Within PBEsol ΔSCF on r2SCAN+rVV10 geometries, a Si atom (in I2Si; bonded to 2 I, and to Si of the surface) of reacted SiI4 (split into I2Si (on Si) and 2 × I (on Si)) on clean (100) surface of silicon with p(2×2) ordering of buckled dimers (0.85 nm⁻² coverage) (remark: not checked against measurements; other products may be lower) is found to have a ΔBE(Si 2p3/2) vs. gas-phase SiI4 (reference Si bonded to 4 I) of -2.98 eV.

Within PBEsol ΔSCF on r2SCAN+rVV10 geometries, a Si atom (in Cl2Si; bonded to 2 Cl, and to O and Al of the surface) of reacted SiCl2 (turned into Cl2HOSi (with OH from the slab, on Al)) on am-Al2O3 with a surface OH concentration of 7.2 per nm² (0.90 nm⁻² coverage) (remark: not checked against measurements; one small patch, and a learned potential made the glass; the surface is metastable, as it has a lower form; other products may be lower) is found to have a ΔBE(Si 2p3/2) vs. gas-phase SiCl2 (reference Si bonded to 2 Cl) of -2.68 eV.